Computed values

Task: estimate the r2SCAN+rVV10 result for a perovskite (SrZrO₃)_8 cell with 1 H inserted interstitially and Al occupying 1 of the Zr positions (minimum-energy configuration among those examined, symmetry P1, at zero applied stress) (remark: not checked against measurements).
Answer: max. O displacement from ideal site 0.70 Å, average H bond length 0.990 Å, min. H bond length 0.990 Å and effective coordination number of H 1